DFT results

We ran BEEF-vdW on Hf at the Zr position (Hf_Zr) (site 3 of 3) in RuZr5 (P4/mmm) (1-in-20 replacement) and found that its energy of substitution is 0.06 eV.
We ran HSE06 on In at the Cd position (In_Cd) (site 2 of 5) in Cd5S8Zn3 (P3m1) (1-in-15 replacement) (remark: doubtful: it includes the strain energy of another functional's geometry) and found that its energy of substitution is 1.32 eV.
When Na at the Ca position (Na_Ca) in AuCaSr2 (Cmcm) (1-in-6 replacement) is calculated with r²SCAN, the energy of substitution is 0.38 eV.
When Te at the At position (Te_At) in At2Pb (C2/m) (1-in-24 replacement) is calculated with r²SCAN+rVV10, the energy of substitution is 1.74 eV.
When Hf substituting for Sr (8-fold site) in beta-Sr2SiO4 (P21/c) (1 in 8) is calculated with r²SCAN, the energy of substitution is 4.64 eV.
When Cd at the Mo position (Cd_Mo) (site 2 of 2) in Mo2O9Zn3 (P2_1/m) (1-in-4 replacement) is calculated with PBEsol, the energy of substitution is 11.59 eV.
We ran PBEsol on Cl at the O position (Cl_O) (next to 2 Cu and 1 V) in Cu2MgO8V2 (C2/m) (1-in-16 replacement) (remark: not the ground state) and found that its energy of substitution is 1.35 eV.
When Sr at the K position (Sr_K) in orthorhombic perovskite KNbO3 (1-in-6 replacement) is calculated with PBEsol, the energy of substitution is -2.46 eV.
When H substituting for O in pyrite-type SnO2 (Pa-3) (1 in 16) is calculated with r²SCAN+D3(BJ)-ATM, the energy of substitution is 4.76 eV.
We ran MACE-MPA-0 (machine-learned potential) on H at the O position (H_O) in BiLa3O (R-3m) (1-in-9 replacement) and found that its energy of substitution is 5.20 eV.
When Li substituting for W in HfWSi (Pnma) (1 in 8) is calculated with PBEsol, the energy of substitution is 0.82 eV.
We ran r²SCAN on Al at the In position (Al_In) (site 1 of 2) in a sheet of In2Te3 (1-in-14 replacement) (remark: doubtful: the result may have an error that comes from the set-up or the analysis) and found that its energy of substitution is -0.18 eV.
We ran r²SCAN on Cd at the Ag position (Cd_Ag) in Ag2MgSe4Sn (I-42m) (1-in-10 replacement) and found that its energy of substitution is -0.34 eV.
When Na at the Mg position (Na_Mg) in H4Mg2Ru (Cmcm) (1-in-16 replacement) is calculated with PBEsol, the energy of substitution is 1.58 eV.
When Cl at the S position (Cl_S) (site 2 of 5) in Hf2S5Se3Sn2 (Pm) (1-in-10 replacement) is calculated with PBEsol (remark: doubtful: it includes the strain energy of another functional's geometry), the energy of substitution is -0.17 eV.
When Sb at the Si position (Sb_Si) in AlCaSi (I4_1md) (1-in-10 replacement) is calculated with PBEsol, the energy of substitution is -0.07 eV.
When Hf at the Ti position (Hf_Ti) (site 1 of 2) in C6CrTi3V2 (C2/m) (1-in-6 replacement) is calculated with PET-OMat-S (machine-learned potential), the energy of substitution is 0.31 eV.
We ran r²SCAN+D3(BJ)-ATM on Bi substituting for Ca in Ca2Ta2O7 (Fd-3m) (1 in 8) and found that its energy of substitution is 6.29 eV.
We ran r²SCAN on Al at the Ag position (Al_Ag) (site 2 of 2) in Ag3PSe4 (Pmn2_1) (1-in-12 replacement) and found that its energy of substitution is -0.55 eV.
We ran PET-OMat-S (machine-learned potential) on Cu at the Fe position (Cu_Fe) in Co3Fe2Pt3 (Pmmm) (1-in-8 replacement) and found that its energy of substitution is 0.56 eV.
When Si at the Al position (Si_Al) (site 3 of 4) in Al8Hf3Sc (P3m1) (1-in-24 replacement) is calculated with HSE06, the energy of substitution is 0.13 eV.
When Pd at the Sn position (Pd_Sn) in ζ′-Au5Sn (1-in-4 replacement) is calculated with SevenNet-l3i5 (machine-learned potential), the energy of substitution is 0.03 eV.
We ran PBEsol on Cd at the Li position (Cd_Li) in LiNi2P2 (I4/mmm) (1-in-5 replacement) and found that its energy of substitution is 1.69 eV.
We ran HSE06 on Na at the Bi position (Na_Bi) in tetradymite-type Bi2Se2Te (1-in-14 replacement) (remark: doubtful: it includes the strain energy of another functional's geometry) and found that its energy of substitution is 0.43 eV.